Crystal, Case, Theory, Remark, Result
bare monoclinic HfO2(-111) substrate, "ordered monolayer of the thiol C2H6S (R-SH → RS* + H*, R = ethyl, H* on a surface anion), packing density 4.58 molecules/nm², 2 per supercell", rev-vdW-DF2, "this kind of calculation missed its lab check; such changes were mostly too negative; protons moved, so the layer isn't quite the equation's product", "change in work function on coating (the step in the vacuum level, with no band bending) -0.96 eV"
amorphous In-Zn oxide (In:Zn = 1:1), "11 O atoms (those within 4 Å of the defect) at an O vacancy (charge 0; the missing O was bonded to 1 In and 3 Zn; nearest metals Zn at 1.5 Å, Zn at 1.7 Å, Zn at 1.7 Å, Zn at 2.7 Å and In at 3.0 Å)", DFT (r2SCAN), not checked against measurements; a learned potential made the glass; it may ionize in a larger cell; includes a lasting rearrangement of the glass, mean initial-state O 1s binding-energy shift (relative to the same atoms without the defect) 0.00 eV
Gd-doped monoclinic Hf0.5Zr0.5O2 (P21/c) with Gd on 18.8% of cation sites and charge-compensating vacancies on 4.69% of O sites, "0 GPa, Hf13Zr13Gd6O61 quasirandom supercell, single configuration", DFT (r2SCAN), not checked against measurements, mean optical permittivity 4.52
H2Se adsorption on Si(100)-2×1 with a single Cl on each atom of every dimer, "molecular adsorbate, areal density 0.85 nm⁻²", r2SCAN+rVV10, -, deformation energy of the surface 0.00 eV; deformation energy of the adsorbate 0.00 eV; interaction energy of the deformed adsorbate and surface -0.17 eV; nonlocal dispersion term of the adsorption energy -0.10 eV; zero-point energy change on adsorption 0.03 eV; highest harmonic wavenumber of the adsorbate 2439 cm-1
"methylated amorphous SiO2 (a model of SiOCH), with 2.8 Si-CH3 and 1.4 OH per nm²", "reaction O-H* + Ta(NtBu)(NMe2)3 → O-Ta(NtBu)(NMe2)2* + HNMe2 (Ta(NtBu)(NMe2)3 = (tert-butylimido)tris(dimethylamido)tantalum), 1.45 nm² cell, gas at 10 Pa", transition-state theory on ωB97M-V//r2SCAN+rVV10, r2SCAN+rVV10 missed its lab check on sticking probabilities; an upper limit; no saddle was found; one patch of a glass that a learned potential made; the slab may have a lower form, "log10 of the net rate per site in s⁻¹, ignoring competing reactions (150 °C) 4.1; log10 of the net rate per site in s⁻¹, ignoring competing reactions (250 °C) 4.1; log10 of the net rate per site in s⁻¹, ignoring competing reactions (350 °C) 4.0; log10 of the net rate per site in s⁻¹, ignoring competing reactions (450 °C) 4.0"
amorphous InGaO_x (In/Ga = 1/2), "O atom (bonded to 2 In and 1 Ga; to 2 In and 2 Ga without the defect; 2.31 Å from the defect) at an O vacancy holding two H (charge +2; as one H on metal and a hydroxyl; the missing O was bonded to 1 In and 2 Ga; nearest metals Ga at 1.8 Å, In at 2.1 Å, Ga at 2.2 Å, In at 3.3 Å and Ga at 3.6 Å)", DFT (r2SCAN), such values missed their lab check; a learned potential made the glass; the structure isn't a minimum in HSE06, quadrupole coupling C_Q of ¹⁷O 5.14 MHz; field-gradient asymmetry η 0.23
amorphous InGaZnO4, "H atom (neighbours Zn at 1.98 Å (which has 4 O); nearest O at 2.37 and 2.39 Å) with the most spin in its sphere at interstitial H (charge 0; as H on metal; nearest metals Zn at 2.0 Å, Ga at 2.3 Å, Ga at 2.5 Å, Zn at 2.6 Å and Zn at 2.7 Å)", HSE06 on r2SCAN geometries, a learned potential made the glass; the structure isn't a minimum in HSE06; this form is never the stable one in HSE06, net s spin on the atom (in its PAW sphere) 0.309 electrons
N(CH3)2 on Mo(110), -, RPBE//rev-vdW-DF2, the same calculation in rev-vdW-DF2 missed its lab check, "formation energy (against CH4(g), NH3(g) and H2(g)) 1.81 eV"
Br_Te in free-standing monolayer GaTe, -, rev-vdW-DF2, -, most stable charge with Fermi level in mid gap 1 e
dissociation of adsorbed CH3CH(CH3)CH3 into adsorbed CH3C(CH3)CH3 and H on Ru(0001), -, r2SCAN+rVV10//rev-vdW-DF2, not checked against measurements, reaction energy (each species adsorbed separately) -0.12 eV
a-TiO2 with a surface OH coverage of 4.1 per nm², "reaction [C4H9O3P]H* + Ru(EtCp)2 → [C4H9O3P]Ru(EtCp)* + EtCpH (Ru(EtCp)2 = bis(ethylcyclopentadienyl)ruthenium) at a full inhibitor layer of butylphosphonic acid (bound by BuPO3H2 + OH* → PC4H10O3* + H2O; 3.4 per nm²), lateral cell area 1.46 nm², under 10 Pa of gas", transition-state theory on HSE06-D3(BJ)//r2SCAN+rVV10, not checked against measurements; one patch of a glass that a learned potential made; with estimated vibrations, Arrhenius activation energy of the reaction from the adsorbed state (250 °C) 2.91 eV; log10 of the rate constant of the reaction from the adsorbed state in s⁻¹ (250 °C) -15.3; log10 of the reverse rate constant in s⁻¹ (250 °C) -0.7; Arrhenius activation energy of desorption of the gaseous product (250 °C) 1.16 eV; log10 of the rate constant of desorption of the gaseous product in s⁻¹ (250 °C) 4.9; log10 of the reaction probability per collision (250 °C) -25.9
the gas-phase ion-pair formation e⁻ + AlH2(NiPr2) → AlH2⁻ + NiPr2⁺ (rearranged) + e⁻, -, B2GP-PLYP-D3(BJ)//ωB97X-D3(BJ), not checked against measurements, thermochemical threshold energy at 0 K 8.12 eV
vapor-phase conversion of SiBr4 and AlH3 into SiHBr3 and AlH2Br by exchange of ligands, -, transition-state theory with Eckart tunneling on PW6B95-D3(BJ)//ωB97X-D3(BJ), "not checked against measurements; overstated, as the saddle lies below the reactants", "log10 of the rate constant in cm³ molecule⁻¹ s⁻¹ (100 °C, high-pressure limit) -13.0; log10 of the rate constant in cm³ molecule⁻¹ s⁻¹ (200 °C, high-pressure limit) -13.1; log10 of the rate constant in cm³ molecule⁻¹ s⁻¹ (300 °C, high-pressure limit) -13.1; log10 of the rate constant in cm³ molecule⁻¹ s⁻¹ (400 °C, high-pressure limit) -13.1"
"hydroxylated α-Al2O3(0001), with 15.3 bridging OH per nm²", "reaction O-H* + Ta(NMe2)5 → O-Ta(NMe2)4* + HNMe2 (first ligand exchange), 1.37 nm² cell", HSE06-D3(BJ)//r2SCAN+rVV10, r2SCAN+rVV10 missed its lab check on barriers, activation barrier (from the adsorbed state) 1.37 eV; transition-state energy (relative to the separated reactants) 0.34 eV; reverse barrier (from the adsorbed products) 0.11 eV
gaseous AuBr2⁺, "singlet, rearranged, cation of: gold dibromide", ωB97X-D3(BJ), a ground state's spin is unsure; the ion may have a lower form, shortest Au-Br distance 2.436 Å; Br-Au-Br angle 38 degrees
(0001)-oriented β-Si3N4 with surface concentrations of 6.0 × 10¹⁴ NH2/cm² and 6.0 × 10¹⁴ NH/cm², "surface N atom (bonded to 2 H and Si, and to Ru of the adsorbate; donating an H bond to N; 0.1 Å above the adsorbate-free surface's top heavy atom) beside the adsorbed product of the step Ru(dmbd)(CO)3 → Ru(dmbd)(CO)2* + CO (dmbd = 2,3-dimethylbutadiene), at a coverage of 0.67/nm²", HSE06 ΔSCF on r2SCAN+rVV10 geometries, "its lab check passed, but had no case like this; the product may have lower forms", "core-level N 1s binding energy (from the vacuum level of the adsorbate-free surface, calibrated to one measured line) 402.56 eV; core-level N 1s binding-energy shift (relative to the substrate's own line) 2.12 eV"